First-principles data

Compound & Case & Method & Remark & Result \\
\hline
bare ruthenium(0001) & reaction SiH2(NEt2)2 → SiH2(NEt2)2* (between the inhibitors; SiH2(NEt2)2 = bis(diethylamino)silane) at a full inhibitor layer of (dimethylamino)trimethylsilane (bound by SiMe3(NMe2) → SiC5H14N* + ½ H2; 1.9 per nm²), cell footprint 1.57 nm² & rev-vdW-DF2//r²SCAN+rVV10 & not checked against measurements; other bonds change too; the inhibitors move aside, over an unknown barrier & final-state energy with products adsorbed, relative to reactants at infinite separation -1.32 eV \\
amorphous SiO2 with 4.1 OH per 100 Å² of surface & reaction O-H* + MoCl5 → O-MoCl4* + HCl at a full inhibitor layer of phenylphosphonic acid (bound by PhPO3H2 + OH* → PC6H6O3* + H2O; 3.4 per nm²), less one molecule per cell,, cell footprint 1.45 nm² & r²SCAN+rVV10 & not checked against measurements; one patch of a glass that a learned potential made; the slab has a lower form & ΔEr for non-interacting reactants going to non-interacting products 0.06 eV \\
the reaction CH3* → CH2* + H* on Co(0001) & - & r²SCAN+rVV10//rev-vdW-DF2 & not checked against measurements & surface reaction energy ΔE, each adsorbate in its own cell 0.29 eV \\
reaction Rh(acac)(CO)2* + O* → Rh(acac)(CO)* + CO2* on Rh(111) & acac: acetylacetonate & rev-vdW-DF2 & this method puts whole depositions too far uphill & surface reaction energy ΔE, each adsorbate in its own cell 0.83 eV \\
conversion of surface-bound MoCl4 and SiH3 into surface-bound MoCl3 and SiH3Cl on Mo(110) & - & rev-vdW-DF2 & this method puts whole depositions too far uphill & surface reaction energy ΔE, each adsorbate in its own cell 1.22 eV \\
organosilicate glass (SiCOH) with two methyl groups to three Si (modelled as Si27C18O45H54) & reaction Si-O + CH3OH → Si-OCH3 + H-O of one molecule with one Si-O bond, at one 1.62 Å bond picked as typical, with the attacked Si bonded to 3 O and 1 C, and the leaving O to 2 Si at an angle of 150° to the bond & rev-vdW-DF2 on r²SCAN+rVV10 geometries & the same calculation in r2SCAN+rVV10 missed its lab check on reaction energies; the glass is a bond-switching model & ΔEr with respect to the isolated gas molecule and the empty glass host (exothermic if < 0) 0.24 eV \\
surface decomposition of SiCl2I* to SiCl2* + I* on the Si termination of NiSi2(111) & - & r²SCAN+rVV10//rev-vdW-DF2 & not checked against measurements & surface reaction energy ΔE, each adsorbate in its own cell 0.03 eV \\
amorphous HfO2 with 6.7 OH per nm² & reaction O-H* + Ru(EtCp)2 → O-Ru(EtCp)* + EtCpH (Ru(EtCp)2 = bis(ethylcyclopentadienyl)ruthenium) at a full inhibitor layer of bis(dimethylamino)dimethylsilane (bound by SiMe2(NMe2)2 + H* → SiC4H12N* + C2H7N; 1.7 per nm²), 1.19 nm² cell & optB88-vdW//r²SCAN+rVV10 & not checked against measurements; a surface atom is drawn up, over an unknown barrier; one patch of a glass that a learned potential made & final-state energy with products adsorbed, relative to reactants at infinite separation 1.92 eV \\